Compound; Space group; Case; Functional; Remark; Activation volume for migration (positive when the barrier increases with pressure) [Å3]; Lowest slope of migration energy vs. tensile biaxial strain in the (001) plane among hop orientations [meV/%]; Biaxial strain sensitivity of the activation energy for migration, (001) plane, tension positive, signed maximum over orientations [meV/%]; Lower limit over orientations of the slope of hopping barrier versus tensile strain, uniaxial loading along [110] [meV/%]; Upper limit over orientations of the slope of hopping barrier versus tensile strain, uniaxial loading along [110] [meV/%]
C-type Sc2O3; -; C hopping between interstitial positions, path: the lowest for long-range travel, charge -2; PBEsol; "a rival form or path lies close; not checked against measurements"; -2.1; 8; 40; -118; 138
zinc-blende InP; F-43m; Y migration by the vacancy mechanism, path: the lowest for long-range travel, on In's site, paired with a vacancy of In, charge -3; r²SCAN; "a rival form or path lies close; this method missed its lab check"; -1.3; -43; 85; -27; 77